Computed values

According to ωB97M-V//r2SCAN+rVV10, the reaction O-H* + Ru(chd)(CO)3 → O-Ru(CO)3(chd·H)* (Ru(chd)(CO)3 = tricarbonyl(1,3-cyclohexadiene)ruthenium) at a full inhibitor layer of acetic acid (bound by AcOH + OH* → C2H3O2* + H2O; 3.4 per nm²), less one molecule per cell, on a-SiO₂ with a surface OH coverage of 4.1 per nm² (1.45 nm² surface unit cell) (remark: not checked against measurements; an unconfirmed saddle; one patch of a glass that a learned potential made; the slab has a lower form) has a transition-state energy (relative to the separated reactants) of 0.77 eV, an activation barrier (from the adsorbed state) of 1.52 eV and a shift of the transition-state energy by the inhibitor (inhibited less uninhibited surface, each at its best site) of 0.87 eV.